Calculations on NaMnCl3 in R-3 (+3% biaxial strain in the (11-20) plane) with revM11 yield a maximum site-projected spin moment of 4.633 μB.